YAg$_3$Pd$_4$O$_{12}$ in Im$\bar{3}$, No. 204 by r2SCAN => field gradient Vzz (Ag) -5.56 ×10²¹ V/m², field gradient's asymmetry (Ag) 0.23, field gradient Vzz (Y) 0.00 ×10²¹ V/m², field gradient Vzz (O) -13.9 ×10²¹ V/m², field gradient's asymmetry (O) 0.47, quadrupole coupling size (O) 8.58 MHz
Sc$_3$Fe$_8$Zn in R3m, No. 160 by r2SCAN => field gradient Vzz (Zn) -0.05 ×10²¹ V/m², field gradient's asymmetry (Zn) 0.00, quadrupole coupling size (Zn) 0.154 MHz, highest NQR line (Zn) 0.046 MHz
Ca$_{10}$(AsO$_4$)$_6$S in P$\bar{3}$, No. 147 by r2SCAN => field gradient Vzz (As) -2.33 ×10²¹ V/m², field gradient's asymmetry (As) 0.42, quadrupole coupling size (As) 17.6 MHz, highest NQR line (As) 9.03 MHz, field gradient Vzz (S) 3.20 ×10²¹ V/m², field gradient's asymmetry (S) 0.00
ZrRhPt$_6$ in P4/mmm, No. 123 by r2SCAN => field gradient Vzz (Zr) -1.89 ×10²¹ V/m², field gradient's asymmetry (Zr) 0.00, quadrupole coupling size (Zr) 8.06 MHz, highest NQR line (Zr) 2.42 MHz, field gradient Vzz (Rh) 2.22 ×10²¹ V/m², field gradient's asymmetry (Rh) 0.00
Sr2Ag3Zn4Sn in P-4m2 by r2SCAN => field gradient Vzz (Sr) 1.93 ×10²¹ V/m², field gradient's asymmetry (Sr) 0.77, quadrupole coupling size (Sr) 14.2 MHz, highest NQR line (Sr) 2.25 MHz, field gradient Vzz (Sn) -10.4 ×10²¹ V/m², field gradient's asymmetry (Sn) 0.00
Li$_5$PaSe$_5$ in C2/m, No. 12 by r2SCAN => field gradient Vzz (Pa) 13.3 ×10²¹ V/m², field gradient's asymmetry (Pa) 0.23
La$_2$NiIr$_4$Ge$_3$ in P$\bar{4}$m2, No. 115 by r2SCAN => field gradient Vzz (La) 2.18 ×10²¹ V/m², field gradient's asymmetry (La) 0.14, quadrupole coupling size (La) 10.9 MHz, highest NQR line (La) 2.32 MHz, field gradient Vzz (Ni) 0.06 ×10²¹ V/m², field gradient's asymmetry (Ni) 0.00
KPbP in P6$_3$mc, No. 186 by r²SCAN+rVV10 => field gradient Vzz (K) -0.57 ×10²¹ V/m², field gradient's asymmetry (K) 0.00, quadrupole coupling size (K) 0.828 MHz, highest NQR line (K) 0.414 MHz, field gradient Vzz (Pb) -27.4 ×10²¹ V/m², field gradient's asymmetry (Pb) 0.00
Mn$_3$Cr$_2$Sn(PO$_4$)$_6$ in P1, No. 1 by r²SCAN+U => field gradient Vzz (Sn) 3.66 ×10²¹ V/m², field gradient's asymmetry (Sn) 0.29
Ca3Rh2Sb3 in Cmcm by r2SCAN => field gradient Vzz (Rh) 5.93 ×10²¹ V/m², field gradient's asymmetry (Rh) 0.02
Ag$_2$MnSiSe$_4$ in Pmn2$_1$, No. 31 by r²SCAN+rVV10 => field gradient Vzz (Si) 0.36 ×10²¹ V/m², field gradient's asymmetry (Si) 0.09
V12Ga3Al in Pmmm by r2SCAN => field gradient Vzz (Al) 0.61 ×10²¹ V/m², field gradient's asymmetry (Al) 0.44, quadrupole coupling size (Al) 2.17 MHz, highest NQR line (Al) 0.629 MHz
BaAuSn in Imm2, No. 44 by r2SCAN => field gradient Vzz (Sn) 11.6 ×10²¹ V/m², field gradient's asymmetry (Sn) 0.07
C$_{10}$H$_{16}$BrCuN$_4$Se$_2$ in C2/c, No. 15 by r²SCAN+rVV10 => field gradient Vzz (Br) 16.3 ×10²¹ V/m², field gradient's asymmetry (Br) 0.07, quadrupole coupling size (Br) 121 MHz, highest NQR line (Br) 60.8 MHz
Sr3CaO4 in Cmmm by r2SCAN => field gradient Vzz (Ca) 0.57 ×10²¹ V/m², field gradient's asymmetry (Ca) 0.42, quadrupole coupling size (Ca) 0.560 MHz, highest NQR line (Ca) 0.118 MHz
Mg(OH)F in Pnma, No. 62 by r2SCAN => field gradient Vzz (Mg) 0.52 ×10²¹ V/m², field gradient's asymmetry (Mg) 0.88, quadrupole coupling size (Mg) 2.52 MHz, highest NQR line (Mg) 0.681 MHz, field gradient Vzz (O) 12.4 ×10²¹ V/m², field gradient's asymmetry (O) 0.05